Within optB86b-vdW, Fe2Ga2Ge (space group C2/m, monoclinic) (remark: not the ground state) is found to have a N(E) within ~0.4 eV of EF of 0.830 states/eV per atom, an electron spin polarization in an energy window around EF of -58.85 % and a maximum site-projected spin moment of 1.666 Bohr magnetons.